Computed values

Calculations on In2Ga3BP6 (Pmm2) with PET-OMat-S (machine-learned potential) (remark: without LO-TO splitting) yield a highest optical phonon frequency at Γ of 586 cm⁻¹.
Calculations on InB3N2As2 (Amm2) with MACE-MPA-0 (machine-learned potential) yield a lowest optical phonon frequency at Γ (imaginary shown as negative) of 63.80 cm⁻¹.
Calculations on KNaH4N2 (Pm) with DFT-r2SCAN yield a calculated band gap of 2.37 eV.
Calculations on YWN3 (R3c) (-1% uniaxial deformation along [11-20]) with DFT-r2SCAN yield a calculated band gap of 1.79 eV.
Calculations on ordered In0.5Al0.5P (P-4m2) ((100)-plane biaxial strain: -3%) with PET-MAD-S 1.6 (machine-learned potential) yield an elastic strain energy of 19.55 meV per atom and a half-trace of the in-plane stress tensor (compression negative) of -4.642 GPa.
With PET-OMat-S (machine-learned potential), we obtain for RbAgMgCl4 (I4mm) an atomic volume of 28.4 A^3/atom.
With DFT-r2SCAN, we obtain for Ca2Cl3F (Pmn21) a static ε_r of 9.3.
With DFT-HSE06, we obtain for Ti3Mg5 (Pmmm) (remark: doubtful: it relaxed to a cell whose proportions differ from the given one's by over 8%; without LO-TO splitting) a highest optical phonon frequency at Γ of 310 cm⁻¹.
With DFT-r2SCAN, we obtain for Pd2MgCu3 (P4/mmm) (using the Pd2AgCu3 cell parameters) a lowest optical phonon frequency at Γ (imaginary shown as negative) of 100.2 cm⁻¹.
With DFT (LDA), we obtain for TaTiCN (Pmm2) an atomic volume of 10.3 A^3/atom.
With WC, we obtain for TiTaMo2O6 (R3) a DOS near E_F (about ±0.2 eV) of 0.724 states/eV per atom.
With optB86b-vdW, we obtain for MoAg2Cu (I4/mmm) an atomic volume of 15.4 A^3/atom.
With r²SCAN+rVV10, we obtain for BiTeH (P-1) a modulus of rigidity (Hill average) of 12.07 GPa, an E_Hill of 30.22 GPa and a polycrystalline Poisson's ratio ν (Hill average) of 0.252.
With SevenNet-0 (machine-learned potential), we obtain for Ag2In (Cmcm) ((001)-plane biaxial strain: -0.75%) (remark: without LO-TO splitting) a highest optical phonon frequency at Γ of 128 cm⁻¹.
Calculations on Ga3AlN4 (R3m) with DFT-PBEsol yield a lowest optical phonon frequency at Γ (imaginary shown as negative) of 103.2 cm⁻¹, a lattice thermal conductivity at 300 K, averaged over x, y and z of 120.5 W m-1 K-1, a 300 K lattice thermal conductivity (LTC) transverse to the c axis of 140.2 W m-1 K-1 and an average lattice thermal conductivity of the isotopically pure crystal at 300 K of 134.9 W m-1 K-1.
Calculations on gamma′-NbCo3 with DFT-PBEsol yield an atomic volume of 11.5 A^3/atom.